Calculated properties

r²SCAN ΔSCF gives a Ga atom (neighbours O at 1.78, 1.79, 1.83 and 1.93 Å; nearest metal In at 3.02 Å; 2.43 Å from the defect) at interstitial H (charge +1; as a hydroxyl; nearest metals Ga at 2.2 Å, Ga at 2.4 Å, Ga at 2.7 Å, Ga at 2.7 Å and Ga at 2.8 Å) in In-Ga-O in the amorphous phase (In:Ga at. ratio 1:2) (remark: not checked against measurements; a learned potential made the glass; includes a lasting rearrangement of the glass; without the cell's charged background, about 0.2 eV higher per unit of positive charge) a XPS chemical shift ΔE_b of the Ga 2p level relative to its mean in the defect-free film of 0.02 eV.
r²SCAN ΔSCF gives a Cu atom occupying a Ga lattice site (Cu_Ga) in GaP (gallium phosphide) (charge -2, atom: Ga with 4 P at 2.32 to 2.38 Å, 3.8 Å from the defect) (remark: such values missed their lab check, which had only other elements; one k-point can split like atoms by about 0.3 eV) a change in gallium 2p binding energy from its perfect-crystal value of -0.70 eV, an initial-state component of the gallium 2p XPS chemical shift, referenced to the defect-free host of -0.68 eV and a final-state term of the Ga 2p CLS (referenced to the defect-free bulk) of -0.02 eV.
LAK ΔSCF on r²SCAN geometries gives a Ga atom (with a share of the trapped electrons; neighbours O at 1.91, 1.91 and 1.92 Å; nearest metal Ga at 2.53 Å; 1.49 Å from the defect) at an O vacancy with one H 3.0 Å away (charge -1; as H on metal; the missing O was bonded to 3 Ga; the metals nearest to the vacant site are Ga at 1.5 Å, Ga at 1.8 Å, Ga at 2.3 Å, Ga at 3.2 Å and Ga at 3.5 Å) in amorphous Ga2O3 (remark: not checked against measurements; a learned potential made the glass; metals trap two of the electrons; without the cell's charged background, about 0.2 eV higher per unit of positive charge) a XPS chemical shift ΔE_b of the Ga 2p level relative to its mean in the defect-free film of -0.32 eV.
HSE06 ΔSCF on r²SCAN geometries predicts that a Ga atom (with a share of the trapped electrons; neighbours O at 1.87, 1.88 and 1.93 Å; nearest metal Ga at 2.40 Å; 1.57 Å from the defect) at an O vacancy (charge 0; the missing O was bonded to 3 Ga; nearest metals Ga at 1.4 Å, Ga at 1.6 Å, Ga at 2.6 Å, Ga at 3.3 Å and Ga at 3.3 Å) in Ga-Zn-O in the amorphous phase (Ga:Zn at. ratio 5:1) (remark: not checked against measurements; a learned potential made the glass; includes a lasting rearrangement of the glass) has a XPS chemical shift ΔE_b of the Ga 2p level relative to its mean in the defect-free film of -0.31 eV.
LAK ΔSCF on r²SCAN geometries gives a Ga atom (with a share of the trapped electrons; neighbours O at 1.87, 2.08 and 2.11 Å; nearest metal In at 2.96 Å; 3.32 Å from the defect) at an O vacancy holding one H (charge -1; as H on metal; the missing O was bonded to 3 In and 1 Ga; nearest metals Ga at 1.9 Å, In at 2.4 Å, In at 2.6 Å, In at 2.7 Å and In at 3.1 Å) in In-Ga-O in the amorphous phase (In:Ga at. ratio 1:1) (remark: not checked against measurements; a learned potential made the glass; it may ionize in a larger cell; metals trap two of the electrons, and in HSE06 such forms are almost never as stable as charge +1; includes a lasting rearrangement of the glass; without the cell's charged background, about 0.2 eV higher per unit of positive charge) a XPS chemical shift ΔE_b of the Ga 2p level relative to its mean in the defect-free film of -0.74 eV.
HSE06 ΔSCF on r²SCAN geometries gives a Ga atom (with a share of the trapped electrons; neighbours O at 1.84, 1.88 and 1.91 Å; nearest metal In at 2.62 Å; 2.62 Å from the defect) at an O vacancy holding one H (charge -1; as H on metal; the missing O was bonded to 3 Ga; nearest metals Ga at 1.8 Å, Ga at 1.8 Å, Ga at 2.6 Å, Ga at 3.4 Å and Ga at 3.5 Å) in In-Ga-O in the amorphous phase (In:Ga at. ratio 1:5) (remark: not checked against measurements; a learned potential made the glass; metals trap two of the electrons, and in HSE06 such forms are almost never as stable as charge +1; includes a lasting rearrangement of the glass; without the cell's charged background, about 0.2 eV higher per unit of positive charge) a XPS chemical shift ΔE_b of the Ga 2p level relative to its mean in the defect-free film of -0.28 eV.
HSE06 ΔSCF on r²SCAN geometries predicts that the Ga-Zn pair (Ga_As–Zn_Ga) in GaAs (gallium arsenide) (charge -1, atom: Ga with 3 Ga at 2.38 Å and 1 Zn at 3.07 Å, part of the defect) (remark: such values missed their lab check, which had only other elements; one k-point can split like atoms by about 0.3 eV) has a change in gallium 2p binding energy from its perfect-crystal value of -0.98 eV.
LAK ΔSCF on r²SCAN geometries predicts that a Ga atom (with a share of the trapped electrons; neighbours O at 1.88, 1.89 and 2.01 Å; nearest metal Ga at 2.43 Å; 1.48 Å from the defect) at an O vacancy (charge 0; the missing O was bonded to 3 Ga; nearest metals Ga at 1.5 Å, Ga at 1.6 Å, Ga at 2.6 Å, Ga at 3.5 Å and Zn at 3.5 Å) in amorphous oxide with a metal composition of In:Ga:Zn = 1:4:1 (remark: not checked against measurements; a learned potential made the glass) has a XPS chemical shift ΔE_b of the Ga 2p level relative to its mean in the defect-free film of -0.43 eV.